Calculated properties

1. Zr2WHfSi4 (Pm), uniaxially strained by -1% along [010]: PBEsol atomic volume 16.1 Å³/atom
2. Nb2Ta2CN3 (P-6m2): PBE atomic volume 11.1 Å³/atom